DFT results

1. single Rh adatom at a B-type step on Rh(111) with Mn in every other edge site: r2SCAN+rVV10 (remark: this method missed its lab check on metal adatoms; the adatom is metastable, as it's lower once it enters or rearranges the surface; the added element's arrangement is assumed) adsorption energy at the step's foot, from the free atom (negative if bound) -5.061 eV
2. AlAs, interstitial O (O_i), charge-neutral: PBEsol (partly with r2SCAN force constants) + T-matrix and Boltzmann transport (remark: the same calculation in r2SCAN missed its lab check; from a small supercell, whose images affect the defect strongly; rough, as an atom is too loosely held to be harmonic) threshold defect concentration (lowering the lattice thermal conductivity at 300 K by 10%) 9.7e+18 cm⁻³, threshold defect concentration (lowering the lattice thermal conductivity at 300 K by 50%) 1.4e+20 cm⁻³
3. vacancy-compensated Zr-doped rocksalt Al0.75Sc0.25N (Zr on 12.5% and vacancies on 4.17% of all cation sites), stress-free, Al28Sc12Zr6N48 SQS supercell, one configuration: HSE06 on r2SCAN+rVV10 geometries (remark: this method missed its lab check) calculated band gap (counting any defect levels) 1.52 eV
4. a-InGaZnO4 at a low density of 5.53 g/cm³, Ga atom (bonded to 4 O; 3.58 Å from the defect) at interstitial H (charge -1; as H on metal; nearest metals Zn at 1.7 Å, In at 1.9 Å, Zn at 2.9 Å, In at 2.9 Å and In at 3.4 Å): r2SCAN (remark: not checked against measurements; a learned potential made the glass; usually not the lowest form at this charge; without the cell's charged background, about 0.2 eV higher per unit of positive charge; with the core hole its sign may differ) initial-state Ga 1s binding-energy shift (relative to its element's mean in the defect-free film) 0.23 eV, initial-state Ga 1s binding-energy shift (relative to the same atom without the defect) 0.02 eV
5. initially bare rutile SnO2(110), after adsorbing 0.8 HCl per nm², reaction HCl(g) → HCl(surface, split or whole), 1.29 nm² cell: RPBE//r2SCAN+rVV10 (remark: not checked against measurements; sensitive to the slab's thickness) mean reaction energy (from zero up to this coverage) -1.54 eV
6. reaction GeHI2(g) → GeI2(g) + H(g): r2SCAN-D4//ωB97X-D3(BJ) (remark: not checked against measurements) bond dissociation energy at 0 K 1.58 eV
7. N diffusion along the [1-100] symmetric tilt boundary with a (11-21) boundary plane in hcp Ru: PBEsol (remark: the same calculation in r2SCAN missed its lab check) activation energy including any defect formation (along [1-100]) 0.95 eV, activation energy including any defect formation (along [11-2-6]) 0.95 eV, activation energy in the easiest direction minus the bulk's -0.11 eV, activation energy in the easiest direction minus the bulk's, plus the segregation energy -0.65 eV
8. gas-phase reaction GaMe2(NHiPr) → GaMe2(NH2) + propene: transition-state theory on r2SCAN-D4//PBE0-D3(BJ) (remark: not checked against measurements) log10 of the high-pressure rate constant in s⁻¹ (200 °C) -18.0, log10 of the high-pressure rate constant in s⁻¹ (300 °C) -12.5, log10 of the high-pressure rate constant in s⁻¹ (400 °C) -8.6
9. argon–lutetium neutral-atom pair in isolation, different orbitals for different spins, lowest state found: scalar-relativistic r2SCAN net number of unpaired spins (0.7 Å apart) 1, net number of unpaired spins (0.8 Å apart) 1, net number of unpaired spins (0.9 Å apart) 1, net number of unpaired spins (1 Å apart) 1, net number of unpaired spins (1.1 Å apart) 3, net number of unpaired spins (1.2 Å apart) 1
10. gaseous InEtCl2, name: dichloro(ethyl)indium: r2SCAN-D4//ωB97X-D3(BJ) (remark: not checked against measurements) vertical ionization energy 9.76 eV, adiabatic ionization energy 9.06 eV, vertical electron affinity 0.29 eV, adiabatic electron affinity 1.72 eV, anion vertical detachment energy 2.58 eV
11. Si0.5Ge0.5(100)(2×1) with one Cl per dimer atom, etch step (*Si)SiCl3 + *Ge-Cl → *Si-*Ge + SiCl4(g) (SiCl4 leaving, with a neighbour's Cl; once the site has reacted with 2 Cl2), periodic surface cell, 1.22 nm² in area: HSE06-D3(BJ)//r2SCAN+rVV10 with a ωB97M-V cluster correction (remark: r2SCAN+rVV10 missed its lab check on barriers; includes the strain of a crowded layer; one random arrangement of the alloy) activation barrier 0.62 eV
12. clean molybdenum (110) surface, full inhibitor layer of N,N-dimethylaniline (bound by PhNMe2 → C8H10N* + ½ H2), inhibitor coverage 2.0 nm⁻² (molecules), 1.54 nm² cell: rev-vdW-DF2//r2SCAN+rVV10 (remark: r2SCAN+rVV10 missed its lab check on layers' densities and losses) mean reaction energy per molecule -2.81 eV, reaction energy of putting back the most weakly held molecule -2.41 eV